Within r2SCAN+rVV10, SnGaZnSb₃ [#44] is found to have an elongation of the equilibrium shape of 1.03, a flatness of the equilibrium shape of 1.01, a share of the equilibrium shape on its main form of face of 25 %, a mean surface energy of the equilibrium shape of 0.648 J/m², a formation energy of a 5 nm particle of 0.060 eV per atom and a sphericity of the equilibrium shape of 0.97.

AgCuZnGeS4 [I-4] was studied in HSE06, where its theoretical least direct gap equals 1.61 eV, its density equals 4.48 g/cm³ and its energy above competing phases equals 28 meV/atom.

Within HSE06, Ga₂Sr₃O₆ [#167] is found to have a theoretical band gap of 4.8 eV.

Within r2SCAN, the (110) surface of Ir2NbAl [Fm-3m] (remark: perhaps lowered by a distortion) is found to have a surface energy of 1.4 J/m².

GaIn₂₆P₂₇ [#216] was studied in HSE06, where its theoretical band gap equals 1.4 eV.

Within the study of a defect (r2SCAN, against HSE06's band edges), Lu_Sn in Sn₂BeMgP₄ [#82] is found to have a defect's formation energy in mid-gap, under the growth that favours it of 1.86 eV and a defect's formation energy in mid-gap on its cheapest site, under the growth that favours it of 1.86 eV.

Within r2SCAN, RuZn₁₅O₁₆ [#1] (remark: the magnetic order is undecided) is found to have a largest atomic moment of 2.29 μB, a magnetisation of 0.12 T and a lead of parallel spins over the best other order of -1 meV per magnetic atom.

Within r2SCAN+rVV10, Ga₃RuZr₂ [#194] is found to have a volume of 17 Å³ per atom.

Within r2SCAN+rVV10, BaAg2Te2 [Pnma] is found to have a theoretical band gap of 1.1 eV.

Within r2SCAN, Zr2CTe [P63/mmc] is found to have a bulk modulus of 142 GPa.

Within rev-vdW-DF2, magnesium indium telluride [#166] is found to have an energy of formation of -0.4 eV per atom.

Within r2SCAN+rVV10, Al₂K₃As₃ [#11] is found to have a shear modulus of 10 GPa and a Young's modulus of 25 GPa.

HfAgRbTe₃(111̄) surface [#11] was studied in r2SCAN+rVV10, where its surface energy equals 0.4 J/m².

Within r2SCAN+rVV10, TbBiSe3 [R3m] (remark: 4f moments left out) is found to have a net moment of 0.0 μB per atom.

Within r2SCANh, NbTi₇Al₁₆O₄₀ [#42] is found to have a density of 3.84 g/cm³ and an energy above competing phases of 39 meV/atom.

V_La⁰ in La₂OSeF₂ [#166] (under lanthanum-rich conditions) was studied in r2SCAN, where its defect formation energy equals 11.5 eV.

CdHoCsTe₃ [#63] was studied in r2SCAN+rVV10 (remark: 4f levels left out), where its theoretical band gap equals 1.8 eV.

In₂Sc₆O(110) surface [#225] was studied in r2SCAN, where its work function equals 3.4 eV.

The (021) surface of Cu3InO6 [Cmmm] was studied in r2SCAN, where its surface energy equals 0.9 J/m².

Within HSE06+D3, BGGS [#1] is found to have an energy of formation of -1.1 eV per atom.

Within r2SCAN, K2BrCl [R-3m] is found to have a shear modulus of 10 GPa and a Young's modulus of 24 GPa.

Fe8Al2Si [C2/m] was studied in PBEsol, where its bulk modulus equals 206 GPa.

Mg4ZnSe5 [P21] was studied in r2SCAN+rVV10, where its net moment equals 0.0 μB per atom.

Within r2SCAN, interstitial O in Ba6ZnHf(BO3)6 [R-3] is found to have a binding energy of one added O atom of -0.78 eV, a volume that one added O atom takes up of 19.9 Å³ and a change of the cell's net moment with one O atom added of 0.00 μB.

Ag2SiO3 [P212121] was studied in HSE06, where its theoretical least direct gap equals 2.02 eV.

HfGeTe₄ [#36] was studied in an optimally tuned hybrid (PBE-based), where its tuned share of exact exchange at short range equals 24.2 % and its spread of the Wannier function that it's tuned on equals 3.74 Å².

Ba₃Te₄O₁₁(011̄) surface [#2] was studied in r2SCAN+rVV10, where its ionization potential equals 6.0 eV.

MnIr3 [I4/mmm] was studied in r2SCAN, where its volume equals 14 Å³ per atom.

Ta₁₂RuBi₃O₃₆ [#1] was studied in r2SCAN, where its density equals 8.71 g/cm³, its energy above competing phases equals 61 meV/atom and its cohesive energy equals 6.77 eV/atom.

Within G0W0@r2SCAN, alpha-LiSiON is found to have a theoretical band gap by G0W0 of 8.33 eV.

Within r2SCAN, Al₃NiHf₂(101̄1) surface [#166] (spin-paired calculation) is found to have a surface energy of 2.0 J/m².

Within HSE06, aluminium niobate [#109] is found to have a theoretical band gap of 3.8 eV.